Computed values

With harmonic transition-state theory on optB88-vdW//rev-vdW-DF2, we obtain for WOF4(ads) → WF4(ads) + O(ads) on WSi2(112) (tetragonal, Si termination, I precoverage 5.6 nm⁻²) (1.24 nm² cell) (remark: the same calculation in rev-vdW-DF2 missed its lab check on clean surfaces' barriers; the surface itself rearranges; the layer has a lower arrangement that the search missed; the layer rearranges into a higher form than its reference, and a lower one may exist; may include a further rebuilding of the surface; DFT didn't follow the whole path; may be too fast, as any rise to the separated fragments isn't counted) a log10 k_fwd (s⁻¹) at 200 °C of -14.6, a log10 k_fwd (s⁻¹) at 300 °C of -10.0 and a log10 k_fwd (s⁻¹) at 400 °C of -6.7.
Calculations on Pt on Al's site in wurtzite AlN (P63mc) (net spin 2 μB at charge +1 and 3 μB at charge 0) with r²SCAN (remark: such barriers missed their lab check, and real ones can be far lower) yield a classical hole capture barrier at charge 0 from the configuration coordinate diagram of 0.14 eV and a non-radiative hole-capture barrier by Marcus theory, starting from charge state 0 of 0.07 eV.
With optB88-vdW//rev-vdW-DF2, we obtain for the surface reaction CH3CH2I_ads → CH3CHI_ads + H_ads on Ru(0001) with 2.0 × 10¹⁴ cm⁻² of preadsorbed CH2CHCHCH2 (1.02 nm² cell) (remark: the same calculation in rev-vdW-DF2 missed its lab check on clean surfaces' barriers; any barrier to entering the layer is left out; only an estimate, as no saddle converged; further bonds break past the saddle; the top lies below the separated reactants or products) an ETS − E(gas-phase reactant) of -0.64 eV.
With r²SCAN, we obtain for Ti at the Σ9 (114)[1-10] symmetric tilt grain boundary in bcc W (one solute atom per 0.85 nm²) (remark: only its sign was checked against measurements) a Rice-Wang change in work of separation per solute atom, solute left in its as-cleaved position (negative if embrittling) of -0.05 eV and a work of separation with solute minus that without, per area (solute not moved to another surface site after cleavage) of -0.01 J m-2.
With HSE, we obtain for Zr on Al's site next to interstitial H in α-Al2O3 (R-3c) (charge -2, spin 1, about C3 symmetry, nucleus: Al with 6 O at 1.81 to 1.99 Å, 3.64 Å from the atom with the most spin, mean of 3 alike) a ²⁷Al quadrupolar coupling constant of -4.91 MHz, a ηQ of 0.52, a Voronoi spin population of the atom of 0.003 electrons, a s contribution to the site's PAW-sphere spin magnetisation of 0.002 electrons and an integrated p spin density inside the atomic PAW sphere of 0.001 electrons.
Calculations on an O atom (bonded to 3 Ga; 3.72 Å from the defect) at interstitial H (charge +1; as a hydroxyl; nearest metals Zn at 2.4 Å, Ga at 2.4 Å, Zn at 2.4 Å, Ga at 2.6 Å and Zn at 3.0 Å) in a-GaZnO (Ga:Zn = 1:1) with r²SCAN (remark: such values missed their lab check; a learned potential made the glass) yield a ¹⁷O quadrupolar coupling constant C_Q of 5.40 MHz and an asymmetry parameter η of the electric field gradient tensor of 0.19.
Calculations on the reaction Mg-O + HF → Mg-F + H-O of one molecule with one Mg-O bond in non-crystalline CaMgSi2O6 (at one 2 Å bond picked for a low transition state, with the attacked Mg bonded to 5 O, and the leaving O to 1 Si, 2 Mg and 1 Ca at angles of 93°, 113° and 118° to the bond) with r²SCAN+rVV10 (remark: this method missed its lab check on reaction energies; a learned potential made the glass; other bonds change too; the search is unsure in glasses with a metal; the molecule splits at another bond first; the attacked bond doesn't fully break) yield a reaction Gibbs energy at 25 °C and 1 bar partial pressure of each gas of -1.02 eV, a reaction Gibbs energy at 400 °C and 1 bar partial pressure of each gas of -0.43 eV and a reaction Gibbs energy at 900 °C and 1 bar partial pressure of each gas of 0.33 eV.
Calculations on a Ga atom (bonded to 5 O; to 4 O without the defect; 2.40 Å from the defect) at interstitial H (charge +1; as a hydroxyl; nearest metals Ga at 2.3 Å, Ga at 2.4 Å, Ga at 2.6 Å, Ga at 3.3 Å and Ga at 3.3 Å) in a-GaZnO (Ga:Zn = 2:1) with LAK on r²SCAN geometries (remark: such values missed their lab check; a learned potential made the glass) yield a ⁷¹Ga quadrupole coupling constant (C_Q) of -10.9 MHz.
With HSE06 on r²SCAN geometries, we obtain for an O atom (bonded to 2 In and 1 Ga; 3.20 Å from the defect) at an O vacancy with one H 3.5 Å away (charge -1; as H on metal; the missing O was bonded to 2 In and 1 Ga; the metals nearest to the vacant site are In at 1.7 Å, In at 1.8 Å, In at 2.1 Å, In at 3.0 Å and In at 3.6 Å) in amorphous In-Ga-Zn oxide (In:Ga:Zn = 4:1:1) (remark: such values missed their lab check; a learned potential made the glass; it may ionize in a larger cell; metals trap two of the electrons, and in HSE06 such forms are almost never as stable as charge +1) a ¹⁷O quadrupolar coupling constant C_Q of 4.80 MHz.
With r²SCAN-D4//ωB97X-D3(BJ), we obtain for the gas-phase ion-pair formation e⁻ + YH(tBu)2 → YH(tBu)⁺ + tBu⁻ + e⁻ (remark: not checked against measurements) a thermochemical onset at 0 K of 7.88 eV.
With harmonic transition-state theory on RPBE//rev-vdW-DF2, we obtain for the reaction Rh(cod)(Cp)* → Rh(cod)* + (Cp)* on Rh(111) precovered with 5.7 NH per nm² (1.57 nm² cell, cod: 1,5-cyclooctadiene) (remark: the barrier may be too high, as the path starts above the reactants' lowest state; a lower path may have been missed; may be too fast, as any rise to the separated fragments isn't counted; the reactant is unbound in this method, so this means little) a log10 k_fwd (s⁻¹) at 200 °C of -19.2, a log10 k_fwd (s⁻¹) at 300 °C of -13.6 and a log10 k_fwd (s⁻¹) at 400 °C of -9.6.
With r²SCAN+rVV10 on rescaled r²SCAN geometries, we obtain for interstitial S in Ni3Si (Pm-3m) (under 1 bar of S2, if no compound forms) (remark: not checked against measurements; the small cell strains the interstitial, raising its energy) a log₁₀ solubility of S (S/host atomic ratio) at 100 °C of -52.7, a log₁₀ solubility of S (S/host atomic ratio) at 400 °C of -31.2 and a log₁₀ solubility of S (S/host atomic ratio) at 800 °C of -21.2.
With HSE, we obtain for Re on the Zn site (ReZn) in zinc oxide (ZnO) (charge +2, spin 3/2, about Cs symmetry, nucleus: Zn with 4 O at 1.90 to 2.15 Å, 3.02 Å from the atom with the most spin) a CQ(⁶⁷Zn) of 36.9 MHz, a ηQ of 0.38, a Voronoi spin population of the atom of 0.009 electrons, a s contribution to the site's PAW-sphere spin magnetisation of 0.004 electrons, an integrated p spin density inside the atomic PAW sphere of 0.001 electrons and an atomic d spin population ρd (PAW sphere) of 0.003 electrons.
With DD-r²SCAN, we obtain for the N–Sn complex (NO–SnIn) in IGZO (InGaZnO4) (P2/m) (with its cations ordered, on the In site with 6 O neighbours at a mean 2.19 Å and the O site with 1 Ga + 3 In neighbours at a mean 2.15 Å, net spin 1 μB at charge +3 and 2 μB at charge +2, in a metastable form at charge +2) (remark: it has rearranged away from the named sites; one charge is never the lowest (negative U); the pair isn't bound at some charges) a transition level ε(+3/+2) measured from the VBM of 3.31 eV and a transition level ε(+3/+2) measured down from the CBM of 0.77 eV.
Calculations on CH2CH2OH on (CH3)3CN-precovered Mo(110) (2.9 (CH3)3CN/nm²) (1.75 nm² cell) with optB88-vdW//rev-vdW-DF2 (remark: the same calculation in rev-vdW-DF2 missed its lab check on clean surfaces) yield an energy of formation from CH4(g), H2O(g) and H2(g) of 1.47 eV.
Calculations on Cu on the C site (CuC) in beta-silicon carbide (charge +2, 1 unpaired electron) with GGA-PBEsol (remark: rough, as its electronic state depends on the k-points; sensitive to a small gap between the defect's levels) yield an on-site force constant of Cu along the softest direction of 9.1 eV/Å², a Cu self-force constant in the principal direction of intermediate stiffness of 10.6 eV/Å² and a maximum principal value of the onsite force-constant tensor Φii of the copper atom of 15.9 eV/Å².
Calculations on gaseous WO2(PH2)Cl with ωB97X-D3(BJ) yield a dipole moment of 2.77 D.
With HSE, we obtain for In on P's site near the interface of pseudomorphic In0.5Ga0.5As on InP(001) (5.2 Å into the InP from interface 1, at a site bonded to 4 In) (remark: one site in one model) an integrated spin density in charge state +1 of 3 μ_B, a length of the shortest bond formed by the In atom, with In, in the +1 charge state of 2.845 Å, an IAO partial charge on In (charge state +1) of -0.04 e and a max. Hirshfeld spin per atom (In, q = +1) of 0.84 μ_B.
With r²SCAN on r²SCAN+rVV10 geometries, we obtain for a C atom (in C3H9O3Ti; bonded to 3 H and O; one of 3 alike) of the adsorbed product of the step O-H* + Ti(OMe)4 → O-Ti(OMe)3* + MeOH on hydroxylated anatase TiO2(001) surface (4.7 terminal OH/nm²) (coverage 0.78 per nm²) (remark: the real surface's full reconstruction is left out; the product may have lower forms) a Bader atomic charge q(C) in the electronic ground state of 0.52 e, a q_Bader(C) with the core hole (hole charge included) of -0.55 e, a ΔN_Bader of the adsorbate (core-hole state minus ground state, overestimates charge transfer) of 0.19 and an initial-state ΔBE(C 1s) range across like atoms (max − min) of 0.17 eV.
Calculations on splitting of Ti(CH3)2* into Ti(CH3)* + CH3* on the mixed silicon/titanium-terminated Ti5Si3(0001) surface with harmonic transition-state theory on r²SCAN+rVV10//rev-vdW-DF2 (remark: the same calculation in rev-vdW-DF2 missed its lab check on barriers; run without spin, with rev-vdW-DF2's change with spin added; the program warned about an electronic state) yield a log10 k_fwd (s⁻¹) at 200 °C of 5.1, a log10 k_fwd (s⁻¹) at 300 °C of 6.4, a log10 k_fwd (s⁻¹) at 400 °C of 7.3 and a log10(k_rev/s⁻¹) at 300 °C, per site at unit coverages of 2.2.
With HSE, we obtain for the V_SiH_3 complex near the SiO2/Si0.75Ge0.25(001) interface with the Si0.75Ge0.25 strained to Si (3.5 Å into the Si0.75Ge0.25 from interface 1) (remark: one site in one model) an integrated spin density in charge state +1 of 0.00 μ_B.
Calculations on gaseous GaCl3(C2H4) (name: trichloro(ethylene)gallium) with binary-encounter-Bethe (BEB) theory on G0W0 levels//ωB97X-D3(BJ) (remark: not checked against measurements) yield an electron energy at the ionization cross section maximum of 72 eV.
With r²SCAN molecular dynamics, we obtain for a recoiling Al atom in AlSb (F-43m) (bonded to 4 Sb, 144-atom cell at 0 K, kicked about 3° off [111], 3° from pointing at a bonded neighbour, on a line that passes 0.1 Å from the Sb atom 2.7 Å ahead, one trajectory after a recoil of 13.1 eV) a kinetic energy of the primary knock-on atom at 36.08 fs of 5.83 eV, a kinetic energy of the primary knock-on atom at 54.74 fs of 4.63 eV, a kinetic energy of the primary knock-on atom at 82.19 fs of 2.83 eV, a kinetic energy of the primary knock-on atom at 120.87 fs of 0.67 eV, a kinetic energy of the primary knock-on atom at 184.18 fs of 0.32 eV and a kinetic energy of the primary knock-on atom at 271.84 fs of 0.22 eV.
With harmonic transition-state theory on r²SCAN+rVV10//rev-vdW-DF2, we obtain for the reaction Ni(dmap)2* → Ni(CH3N(CH3)CHCH(CH3)O)(dmap)* + H* on Ni/Si-terminated NiSi(111) (dmap: 1-dimethylamino-2-propoxide) (remark: the same calculation in rev-vdW-DF2 missed its lab check on barriers; the barrier may be far too high, as the path may not begin at the reactant's lowest pose) a log10 k_fwd (s⁻¹) at 200 °C of -10.0, a log10 k_fwd (s⁻¹) at 300 °C of -6.1, a log10 k_fwd (s⁻¹) at 400 °C of -3.3 and a log10(k_rev/s⁻¹) at 300 °C, per site at unit coverages of -3.5.
Calculations on dissolved Sn in TiSi (Pnma) (rich limits set by the pure elements or spontaneous vacancies, ignoring other compounds) with optB86b-vdW on r²SCAN geometries (remark: not checked against measurements) yield an equilibrium activation energy for diffusion by the interstitial mechanism, relative to its most stable site (Ti-rich limit) of 7.36 eV and an equilibrium activation energy for diffusion by the interstitial mechanism, relative to its most stable site (Si-rich limit) of 5.82 eV.
With HSE, we obtain for oxygen vacancy in amorphous mixed In–Nb oxide, metal ratio In:Nb = 5:1 (mean over sites) (remark: a learned potential made the glass; not checked against measurements; only 5 of 12 sites gave a value; in r2SCAN it would probably ionise first at most sites; a larger cell would probably lower r2SCAN's barrier at most sites) a minimum single-hop barrier for vacancy migration, q = 0 of 1.56 eV.
Calculations on S in place of one N atom 2.4 Å below the N-terminated ε-TaN(10-11) surface with RPBE on rescaled rev-vdW-DF2 geometries (remark: the same calculation in rev-vdW-DF2 missed its lab check on pure metals) yield a substitution energy (S taken from gaseous H2S minus H2, N returned to gaseous NH3 minus 3/2 H2) of 2.58 eV and an energy of the impurity at this site relative to the same kind of site 4.8 Å deep (negative means more stable here) of -0.12 eV.
Calculations on a Mn interstitial (Mn_i) in ordered Hf0.5Zr0.5O2 (P-1) (an ordered alloy) with HSE (remark: a lower state may be missing; less sure for a partly filled d or f shell; the host's gap may be too narrow; this method missed its lab check) yield a transition level ε(+3/+2) measured from the VBM of 2.24 eV, a transition level ε(+3/+2) measured down from the CBM of 3.21 eV, a transition level ε(+2/+1) measured from the VBM of 4.00 eV and a transition level ε(+2/+1) measured down from the CBM of 1.45 eV.
Calculations on a B-site vacancy (VB) in boron nitride (BN) (F-43m) (net spin 2 μB at charge -1 and 1 μB at charge -2) with r²SCAN (remark: such values missed their lab check) yield a full width at half maximum of the emission band at 0 K for hole capture at charge -2 of 0.47 eV.
Calculations on a substitutional Pt impurity (PtSi) in silicon (Si) (charge +1, 1 unpaired electron) with HSE06 (partly with r²SCAN force constants) + T-matrix (remark: not checked against measurements; leaves out scattering by the defect's spin or reorientation; rough, as its electronic state depends on the k-points) yield a lowest resonance frequency of phonon scattering from scattering phase shifts, sharp and broad resonances alike of 1.6 THz.
Calculations on the gas-phase dissociation IrCp(NCMe)⁺ (rearranged) → IrCp + MeCN⁺ (NCMe: acetonitrile) with ωB97M-V//ωB97X-D3(BJ) (remark: not checked against measurements) yield a ΔE_diss(0 K) of 8.00 eV.
With LC-ωPBE-D3(BJ)/SMD//B3LYP-D4, we obtain for the aqueous H2O2 + HCl oxidation of the Si–H bond of Si(OH)–H on the edge of a Si₁₀ cage (H-capped cluster model of Si(100)) (3 further explicit waters, etchant at 1 mol/L, its parts already together, multistep oxidation) (remark: this method missed its lab check) a ΔG of the reactant complex vs. separated reactants (25 °C) of 20.9 kJ mol⁻¹, a Gibbs energy of activation for TS1 measured from the separated reactants (Si-O formation and H transfer, 25 °C) of 42.5 kJ mol⁻¹, a relative Gibbs energy of intermediate 1 (adduct, 25 °C, separated reactants = 0) of 32.8 kJ mol⁻¹, a Gibbs energy ΔG of the 2nd intermediate (addition complex) relative to the infinitely separated reactants at 25 °C of 42.4 kJ mol⁻¹, a Gibbs energy of the third transition state relative to the separated reactants (H-O forms, Si-H breaks, O-O breaks and 2 H transfers, 25 °C) of 123.2 kJ/mol and a relative Gibbs energy of the post-reaction complex (25 °C, separated reactants as zero) of -433.0 kJ mol⁻¹.